DFT results

[vdW-DF-C09] triclinic LuAgSb4O12 in P-1, triclinic (remark: doubtful): density of states within about 0.4 eV of the Fermi level = 0.063 states/eV per atom
[SCAN] trigonal WZrSSe3 in P3m1, trigonal (remark: doubtful): density of states within about 0.2 eV of the Fermi level = 0.200 states/eV per atom
[DFT (LDA)] tetragonal NaYBi6 in P4/mmm, tetragonal, 1.5 GPa: density of states within about 0.2 eV of the Fermi level = 0.472 states/eV per atom
[DFT-PBEsol] cubic Ba2TiPbO6 in Fm-3m, cubic: static dielectric constant = 45.0